Simulation summary

decomposition of surface-bound CH2CCH to surface-bound CHCCH and hydrogen adatom on Rh(100) by harmonic transition-state theory on rev-vdW-DF2 (remark: this method missed its lab check on barriers) → log10 of the forward rate constant in s⁻¹ at 200 °C 6.1, log10 of the forward rate constant in s⁻¹ at 300 °C 7.3, log10 of the forward rate constant in s⁻¹ at 400 °C 8.2, log10(k_rev/s⁻¹) at 300 °C, per site at unit coverages 7.5
reaction Ir(C2H4)2(acac)* + O* → Ir(CH3C(O)CC(CH3)O)(C2H4)2* + OH* on Ir(111) precovered with 7.4 O per nm², 1.61 nm² cell, acac: acetylacetonate by harmonic transition-state theory on optB88-vdW//rev-vdW-DF2 (remark: the same calculation in rev-vdW-DF2 missed its lab check on clean surfaces' barriers; may be too fast, as any rise to the separated fragments isn't counted) → log10 of the forward rate constant in site⁻¹ s⁻¹ at 200 °C and unit coverages -0.1, log10 of the forward rate constant in site⁻¹ s⁻¹ at 300 °C and unit coverages 2.2, log10 of the forward rate constant in site⁻¹ s⁻¹ at 400 °C and unit coverages 3.9
reaction MoHCp(CO)3* → MoCp(CO)3* + H* on Mo(110) precovered with 9.1 CO per nm², 1.75 nm² cell by harmonic transition-state theory on optB88-vdW//rev-vdW-DF2 (remark: the same calculation in rev-vdW-DF2 missed its lab check on clean surfaces' barriers; may be too fast, as any rise to the separated fragments isn't counted) → log10 of the forward rate constant in s⁻¹ at 200 °C 12.8, log10 of the forward rate constant in s⁻¹ at 300 °C 12.8, log10 of the forward rate constant in s⁻¹ at 400 °C 12.9
reaction Ru(cymene)(chd)* → Ru(cymene)* + chd* on Ru(0001) precovered with 5.7 CO per nm², 1.59 nm² cell, chd: 1,3-cyclohexadiene, cymene: p-cymene by harmonic transition-state theory on r2SCAN+rVV10//rev-vdW-DF2 (remark: the same calculation in rev-vdW-DF2 missed its lab check on clean surfaces' barriers; the barrier may be too high, as the path starts above the reactants' lowest state; the path may rise further; only an estimate, as no saddle converged; may be too fast, as any rise to the separated fragments isn't counted) → log10 of the forward rate constant in s⁻¹ at 200 °C -4.7, log10 of the forward rate constant in s⁻¹ at 300 °C -1.5, log10 of the forward rate constant in s⁻¹ at 400 °C 0.8